Computed values

MoSi2, step along [1-10] on the (110) surface, C11b structure, unreconstructed, one layer high, from the vicinal (3 3 -2) surface with terraces 11.7 Å wide, lowest-energy edge termination in PBEsol at midway chemical potentials, whose least coordinated atom is Si with 5 neighbours, with 1 more Si atom per period than the crystal and its terraces would have | LDA on rescaled PBEsol geometries (remark: the same calculation in r2SCAN+rVV10 missed its lab check) | step-edge formation energy per repeat (Δμ at the centre of the window between the elemental limits) 156 meV | step formation energy β per unit length (chemical potentials halfway between the elemental limits) 34.7 meV/Å | step formation energy per period in the Mo-rich limit (μ_Mo of pure Mo) 592 meV | step formation energy per period in the Si-rich limit (μ_Si of pure Si) -280 meV
NiCl2(10-14), reaction Ni(CH3COO)* + Cl* + CH3COOH(g) → Ni(CH3COO)2* + HCl(g) at a top Ni atom (originally bonded to 5 Cl), 1.44 nm² cell | ωB97M-V//r2SCAN+rVV10 (remark: not checked against measurements) | ΔE of ligand uptake 0.13 eV